YPd3Au4 (space group Immm) was studied in r²SCAN (remark: metallic, and in good metals electrons carry most of the heat), where its bulk-to-shear modulus ratio equals 3.91, its longitudinal acoustic velocity equals 3.68 km s⁻¹, its shear-wave speed cs equals 1.61 km s⁻¹, its average acoustic velocity equals 1.82 km s⁻¹, its TD equals 209 K and its κ_min equals 0.57 W/mK.